Computed values

crystal; symmetry; case; method; result; observed
Al₂AsSb; P-4m2; -; GGA-PBE; "C13 41.36 GPa; C33 88.04 GPa; C44 42.08 GPa"; -
RbCs₅I₆; P-3m1; -; GGA-PBEsol; "C13 8.72 GPa; C33 13.23 GPa; C44 8.27 GPa"; -
scandium orthoaluminate; R3c; -; GGA-PBE; "C13 89.44 GPa; C33 245.6 GPa; C44 96.07 GPa; Poisson's ratio (Hill) 0.267; aggregate compressional wave velocity V_P 8.832 km/s; polycrystalline shear wave velocity 4.982 km/s"; "ScAlO3 (Pnma): transverse speed of sound 4.86 km/s (polycrystal, bulk density 4.15 g/cm3); ScAlO3 (perovskite, Pnma): longitudinal speed of sound 10.08 km/s (isotropic aggregate value)"
Be₂TeS; P-4m2; -; GGA-PBE; "C13 45.27 GPa; C33 117.8 GPa; C44 60.38 GPa"; -
Al₂SeS; P-6m2; -; DFT-LDA; "C13 10.36 GPa; C33 36.82 GPa; C44 8.07 GPa; Poisson's ratio (Hill) 0.256"; -
LuScO2I2; P4mm; -; PBE+D3(BJ); "C13 11.58 GPa; C33 36.91 GPa; C44 10.26 GPa; Poisson's ratio (Hill) 0.243"; -
Hg2TeS; R-3m; -; GGA-PBE; "C13 46.33 GPa; C33 73.66 GPa; C44 13.71 GPa; Poisson's ratio (Hill) 0.390; aggregate compressional wave velocity V_P 2.809 km/s; polycrystalline shear wave velocity 1.194 km/s"; -
ReSSe; R3m; -; rev-vdW-DF2; "C13 32.27 GPa; C33 53.47 GPa; C44 12.82 GPa"; -
Zn₂HfGe; P4/mmm; -; GGA-PBEsol; "C13 79.28 GPa; C33 157.9 GPa; C44 63.40 GPa; Poisson's ratio (Hill) 0.280; aggregate compressional wave velocity V_P 4.420 km/s; polycrystalline shear wave velocity 2.443 km/s"; -
dhcp aluminium; P6₃/mmc; initial structure: P63/mmc; PBE+D3(BJ)-ATM; "C13 60.39 GPa; C33 131.4 GPa; C44 30.01 GPa; Poisson's ratio (Hill) 0.324; aggregate compressional wave velocity V_P 6.814 km/s; polycrystalline shear wave velocity 3.476 km/s"; Al (Fm-3m): Poisson's ratio 0.33 (cast), longitudinal speed of sound 6.42 km/s (approximate), transverse speed of sound 3.1 km/s (torsion wave in bar)
GaInSe₂; R3m; -; PBE+D3(BJ); "C13 12.02 GPa; C33 35.99 GPa; C44 11.07 GPa"; -
ScSiGeNbO₈; I-4m2; -; DFT-LDA; "C13 157.2 GPa; C33 475.8 GPa; C44 99.07 GPa; Poisson's ratio (Hill) 0.312; aggregate compressional wave velocity V_P 8.657 km/s; polycrystalline shear wave velocity 4.522 km/s"; -
Ge₅SiN₈; R-3m; -; GGA-PBEsol; "C13 83.35 GPa; C33 563.1 GPa; C44 156.4 GPa"; -
TiMg₂SiO₆; R3; -; DFT-LDA; "C13 89.99 GPa; C33 302.0 GPa; C44 94.30 GPa; Poisson's ratio (Hill) 0.266; aggregate compressional wave velocity V_P 9.248 km/s; polycrystalline shear wave velocity 5.224 km/s"; -
GaTlF₄; I-4m2; -; GGA-PBEsol; "C13 18.12 GPa; C33 24.66 GPa; C44 9.95 GPa"; -
AlZr; P4/mmm; -; GGA-PBEsol; "C13 83.81 GPa; C33 155.3 GPa; C44 101.8 GPa; Poisson's ratio (Hill) 0.277; aggregate compressional wave velocity V_P 5.995 km/s; polycrystalline shear wave velocity 3.332 km/s"; -